DFT results

Task: estimate the r²SCAN result for an O atom (bonded to 1 In, 1 Ga and 1 Zn; to 2 In, 1 Ga and 1 Zn without the defect; 3.93 Å from the defect) at interstitial H (charge +1; as a hydroxyl; nearest metals Zn at 2.4 Å, Zn at 2.5 Å, Zn at 2.7 Å, In at 3.1 Å and Ga at 3.4 Å) in amorphous InGaZnO₄ with a low mass density of 5.53 g cm⁻³ (remark: not checked against measurements; a learned potential made the glass; includes a lasting rearrangement of the glass; without the cell's charged background, about 0.2 eV higher per unit of positive charge; with the core hole its sign may differ).
Answer: initial-state O 1s core-level binding energy shift relative to the O average in the defect-free film 0.00 eV and initial-state chemical shift of the O 1s XPS binding energy from the same atom's defect-free value 0.11 eV